DFT results

With r2SCAN+SOC, we obtain for orthorhombic ordered Ta<sub>0.5</sub>Nb<sub>1.5</sub>Au<sub>3</sub> [No. 38] (remark: doubtful: it includes the strain energy of another functional's geometry) an energy relative to the composition-weighted average of Nb<sub>2</sub>Au<sub>3</sub> and Ta<sub>2</sub>Au<sub>3</sub> in their I4/mmm forms of -1.023 meV/atom.